compound	case	theory	remark	Fermi level, counted upwards from the conduction band minimum, at which the ion takes two electrons and parts into a neutral O vacancy and a distant ion (charge +1) [eV]
substitutional F on the O site in amorphous In-Ga-O (In:Ga = 1:5)	at an O site with original Ga–O bond lengths of 1.83, 1.95 and 1.95 Å	HISS	a learned potential made the glass; not checked against measurements; one site in one model	0.52